{"compound": "Cs2Sn2Se2S", "space_group": "C2/m", "method": "r2SCAN+rVV10", "zz component of the Se electric-field-gradient tensor in its principal axis system [×10²¹ V/m²]": -18.3, "asymmetry parameter of the electric field gradient at Se": 0.59, "zz component of the S electric-field-gradient tensor in its principal axis system [×10²¹ V/m²]": 15.9, "asymmetry parameter of the electric field gradient at S": 0.15, "S quadrupolar coupling magnitude [MHz]": 26.6, "highest pure quadrupole resonance frequency of sulfur [MHz]": 13.4}